r²SCAN run on monoclinic CaYAu6 (space group #12) finished: Ca 3d PDOS at E_F (states/eV/Ca atom) = 0.31, Y 4d PDOS at E_F (states/eV/Y atom) = 0.64, Au 5d PDOS at E_F (states/eV/Au atom) = 0.061
r2SCAN+rVV10 run on rhombohedral Zr2PS2 (space group #166) finished: Zr 4d PDOS at E_F (states/eV/Zr atom) = 0.60, P 3p PDOS at E_F (states/eV/P atom) = 0.083, S 3p PDOS at E_F (states/eV/S atom) = 0.16
r²SCAN run on monoclinic CaBiTiO5 (space group #14) finished: Ca 3d PDOS at E_F (states/eV/Ca atom) = 0.016, Bi 6s PDOS at E_F (states/eV/Bi atom) = 0.27, Bi 6p PDOS at E_F (states/eV/Bi atom) = 0.022, Ti 3d PDOS at E_F (states/eV/Ti atom) = 0.12, O 2p PDOS at E_F (states/eV/O atom) = 0.15
r2SCAN+rVV10 run on hexagonal Ba2RhCu (space group #194) finished: Ba 5d PDOS at E_F (states/eV/Ba atom) = 0.24, Rh 4d PDOS at E_F (states/eV/Rh atom) = 0.29, Cu 3d PDOS at E_F (states/eV/Cu atom) = 0.12